Calculated properties

Calculations on CuPt-ordered GaAlAs2 (11-20) (10.0 Å film) with revPBE+D3(BJ) yield a calculated bandgap energy of 0.80 eV.
Calculations on TiNbC2 in P2/m, monoclinic with SCAN yield a calculated bandgap energy of 0.00 eV.